Simulation summary

Q: What does r²SCAN give for Ag₂Y₅Te in I4/mcm, No. 140?
A: The G-modulus is 25.9 GPa, the Young's modulus is 67.8 GPa, the Poisson ratio is 0.31, the D_calc is 6.04 g/cm3, the incompressibility K is 58.8 GPa and the universal anisotropic index is 0.53.

Q: What does r²SCAN give for CsK2Al3F12 in R-3m?
A: The mean net atomic charge of Cs from Bader analysis is 0.92 e, the mean net atomic charge of K from Bader analysis is 0.93 e, the mean net atomic charge of Al from Bader analysis is 2.64 e and the mean net atomic charge of F from Bader analysis is -0.89 e.

Task: estimate the r²SCAN result for Al₃MgLa₂ in R-3m, No. 166.
Answer: interband ε_2 at 3 eV 12 and interband ε_2 at 5 eV 6.5

Task: estimate the r²SCAN+rVV10 result for C₆H₁₂MgO₁₄P₂ in P-1, No. 2.
Answer: density-of-states mass of conduction electrons 6.6 m₀, conduction band effective density of states N_c at 300 K 4.3e+20 cm⁻³, CB1–CB2 separation 0.30 eV, m_h* 9.7 m₀, valence-band density-of-states effective mass 7.4 m₀ and effective density of states in the valence band at 300 K 5e+20 cm⁻³

Q: What does HSE give for ZnAgF₅ in P-1, No. 2?
A: The computed band gap is 2.1 eV.

Task: estimate the HSE result for SnCuCe₃S₇ in P6₃, No. 173.
Answer: computed E_g (direct) 2.79 eV

Q: What does r²SCAN give for ScMoSi in Pnma?
A: The ρ × λ (worst axis) is 33.2 ×10⁻¹⁶ Ω m².

Q: What does r²SCAN give for Pt3As2 in Ibam?
A: The number of 5d electrons per platinum atom in filled states is 8.8, the centroid of the occupied Pt 5d PDOS (E_F = 0) is -3.65 eV, the number of 4s electrons per arsenic atom in filled states is 1.7, the centroid of the occupied As 4s PDOS (E_F = 0) is -11.68 eV, the number of 4p electrons per arsenic atom in filled states is 3.3 and the centroid of the occupied As 4p PDOS (E_F = 0) is -4.82 eV.